Simulation summary

Sn5Ge2Si3 (space group #160) | OFR2 | electronic density of states near the Fermi level (within about 0.2 eV): 0.143 states/eV per atom
cubic perovskite BaMoO3 (space group #221), +0.5% uniaxial strain parallel to [001] | DFT-PBEsol (remark: without LO-TO splitting) | highest-frequency Γ mode without LO–TO splitting: 560 cm-1
Fr2NbOF5 (space group #107) | r2SCAN+rVV10 (remark: doubtful) | hole eff. mass (directional harmonic avg.): 2.779 m_e
MnFe2S4 (space group C2/m) | SevenNet-0 (machine-learned potential) | G_VRH: 94.01 GPa | Young's modulus (Voigt–Reuss–Hill average): 250.1 GPa | Γ-point frequency of the computational cell's topmost phonon branch: 729.5 cm-1 | ν_VRH: 0.330 | longitudinal wave velocity of the polycrystalline aggregate: 7.972 km s⁻¹ | polycrystalline transverse sound velocity: 4.016 km s⁻¹